## MgIr8 in I4/mmm
r²SCAN results
theoretical band gap with SOC: 0.00 eV

## barium nickel bismuth nitride Ba2NiBiN in P4/mmm, No. 123
r2SCAN+rVV10 results
theoretical band gap with SOC: 0.00 eV

## intermetallic ScCrPt6 in P4/mmm, No. 123
r²SCAN results
theoretical band gap with SOC: 0.00 eV

## Pt2GaSb in P-6m2
HSE06 results
theoretical band gap with SOC: 0.00 eV

## RaHg4F12 in Im-3m
HSE06 results
theoretical band gap with SOC: 0.00 eV

## YSbAs2 in Pm
HSE06 results
theoretical band gap with SOC: 0.00 eV

## Th2Fe2Si2C in C2/m, No. 12
r²SCAN results
theoretical band gap with SOC: 0.00 eV

## sodium bismuth scandium sulfide Na4BiSc3S8 in R-3m, No. 166
HSE06 results
theoretical band gap with SOC: 2.57 eV

## barium gold tin germanide BaAuSn2Ge in I4mm, No. 107
r²SCAN results
theoretical band gap with SOC: 0.00 eV

## intermetallic Sr2Ag5Sn3 in Ibam, No. 72
r²SCAN results
theoretical band gap with SOC: 0.00 eV

## barium lanthanum scandium telluride Ba3La3ScTe8 in R-3m, No. 166
HSE06 results
theoretical band gap with SOC: 0.00 eV

## La4Bi2N2S in C2/m, No. 12
r2SCAN+rVV10 results
theoretical band gap with SOC: 0.00 eV

## intermetallic BaMgSn3 in I-4m2, No. 119
r²SCAN results
theoretical band gap with SOC: 0.00 eV

## erbium rhenium boride Er2ReB6 in Pbam, No. 55
r²SCAN results
remark: 4f levels left out
theoretical band gap with SOC: 0.00 eV

## HfZr2IrAu2Al3 in Amm2, No. 38
r²SCAN results
theoretical band gap with SOC: 0.00 eV

## intermetallic AuZn5 in P-62m, No. 189
r²SCAN results
theoretical band gap with SOC: 0.00 eV

## palladium bismuth antimonide PdBiSb in P2_1/m, No. 11
HSE06 results
theoretical band gap with SOC: 0.00 eV

## neptunium tin fluoride Np2SnF11 in Ibam, No. 72
r2SCAN+U results
theoretical band gap with SOC: 0.00 eV

## calcium tantalum platinum germanide Ca2TaPt4Ge3 in P-4m2, No. 115
r²SCAN results
theoretical band gap with SOC: 0.00 eV

## YbPdO3 in Cmcm
r²SCAN results
theoretical band gap with SOC: 0.00 eV

## TaNi4Ag in F-43m
r²SCAN results
theoretical band gap with SOC: 0.00 eV

## NiSnSe4 in C2/m
HSE06 results
theoretical band gap with SOC: 0.00 eV

## intermetallic Sc4Pd2Pt in R-3m, No. 166
r²SCAN results
theoretical band gap with SOC: 0.00 eV

## strontium platinum gold silicide Sr2Pt3AuSi4 in P-4m2, No. 115
r²SCAN results
theoretical band gap with SOC: 0.00 eV